Computed values

Q: What does DFT (r2SCAN) give for Sc2RuAg3 (space group P4/mmm)?
A: The density is 8.02 g/cm³, the energy above competing phases is 12 meV/atom, the cohesive energy is 4.19 eV/atom and the states at Fermi level is 0.35 per eV per atom.